Simulation summary

crystal, symmetry, system, theory, modulus of rigidity (G) [GPa], modulus of elasticity in tension [GPa]
lanthanum tin fluoride (LaSnF7), P2_1/c, -, DFT-r2SCAN, 25, 61
rubidium indium telluride (RbInTe2), I4/mcm, -, r2SCAN+rVV10, 13, 33
yttrium chromium boride (YCr2B6), Immm, NSP calculation, DFT-r2SCAN, 187, 447
Ni-Cu compound Ni3Cu13, Amm2, -, DFT-r2SCAN, 59, 159
lanthanum copper nickel oxide (LaCu3Ni4O12), Im-3, -, DFT-r2SCAN, 98, 256
scandium hafnium nitride (ScHf3N4), R-3m, -, DFT-r2SCAN, 174, 428
thorium magnesium silicide (ThMg2Si2), P4/mmm, -, DFT-r2SCAN, 60, 146
LiScO2, P63/mmc, -, DFT-r2SCAN, 63.8, 162